Simulation summary

hybrid DFT (HSE06) predicts that Pb2ZnTeO6 (space group No. 12) has a calculated bandgap of 2.83 eV.
DFT (PBE) predicts that Mo6OsAs (space group No. 200) has an atomic volume of 15.4 A^3/atom.
DFT (r2SCAN) gives Fe2Se3 (space group No. 44) a net magnetization of 0.00 μ_B/atom.
DFT (r2SCAN) gives Ti5NiSb3 (space group No. 193) an E_f of -0.57 eV/atom.
hybrid DFT (HSE06) predicts that Sc3CNCl2 (space group No. 160) has a calculated direct band gap of 1.49 eV.
PBEsol+DMFT at 600 K gives NiCr2O4 (space group No. 74) a percentage of magnetic-ion-derived states at the poorer edge of the DMFT gap Eg, reported as 0 if Eg is zero or set by a wide band of 68 %.
r²SCAN+rVV10 predicts that MnBeSi (space group No. 129) has a net magnetization of 0.00 μ_B/atom.
r²SCAN+rVV10 gives Cs2ZrSe3 (space group No. 63) a density of 4.47 g cm⁻³, a decomposition energy ΔEd (compound minus competing phases) of -86 meV per atom and an energy of cohesion of 4.25 eV/atom.